Simulation summary

When V_Si near the interface of HfO₂-capped SiO₂ on Si₀.₅Ge₀.₅(001) strained to Si (7.4 Å into the Si0.5Ge0.5 from interface 1, the upper (001) face of Si0.5Ge0.5 against SiO2, at a site bonded to 4 Si) is calculated with TASK (remark: one site in one model; the defect moves or rebonds away from this site; its rebonding leaves an atom further out short of a bond; not converged with the cell's size; the same calculation in HSE06 missed its lab check), the ε(+1/-2) − E_VBM, Si₀.₅Ge₀.₅ is 0.17 eV.
We ran HISS on a Si vacancy near the interface of pseudomorphic Si₀.₅Ge₀.₅ on Si(001) (3.4 Å into the Si from interface 1) (remark: one site in one model; the defect moves or rebonds away from this site; the same calculation in HSE06 missed its lab check) and found that its ε(0/-1) − E_VBM, Si₀.₅Ge₀.₅ is 0.37 eV and its ε(-1/-2) − E_VBM, Si₀.₅Ge₀.₅ is 0.63 eV.
We ran HISS on interstitial O at the interface between SiO₂ and Si₀.₅Ge₀.₅(001) strained to the Si lattice (2.4 Å into the amorphous SiO2 from interface 1, bonded to 2 Si at charge 0, bonded to 2 Si at charge -2) (remark: one site in one model; one charge is only metastable; includes a wider rearrangement of the stack; the defect moves or rebonds away from this site; not converged with the cell's size; its depth differs with its charge; the same calculation in HSE06 missed its lab check) and found that its ε(0/-2) − E_VBM, Si₀.₅Ge₀.₅ is -0.55 eV and its ε(-1/-2) − E_VBM, Si₀.₅Ge₀.₅ is -1.09 eV.